Computed values

Formula  System  Theory  Remark  Total net spin on bismuth atoms [electrons]  Total net spin on silicon atoms [electrons]  Total net spin on zinc atoms [electrons]
elemental silicon  Zn–Bi complex (Zn_Si–Bi_Si), charge state 0, total spin 1/2, point group approx. Cs  PBEsol on HSE06 geometries  probably depends on the cell's size  0.01  0.91  0.08